Computed values

| compound | case | functional | remark | D_0 [eV] |
|---|---|---|---|---|
| Mo(CO)4·py(g) → Mo(CO)4(g) + py(g) | py: pyridine | PBE0-D3(BJ)//ωB97X-D3(BJ) | not checked against measurements | 1.46 |
| gas-phase dissociation Co(acac)(C2H4) → Co(C2H4) + acac | acac: acetylacetonato | ωB97M-V//ωB97X-D3(BJ) | not checked against measurements; a ground state's spin is unsure; spin-contaminated | 4.68 |
| gas-phase dissociation Ni(MeCp)F → Ni(MeCp) + F | - | CCSD(T)//ωB97X-D3(BJ) | not checked against measurements | 5.29 |
| gas-phase dissociation Cu(acac)(thf) → Cu(acac) + THF | acac: acetylacetonato, thf: tetrahydrofuran | ωB97M-V//ωB97X-D3(BJ) | not checked against measurements | 0.87 |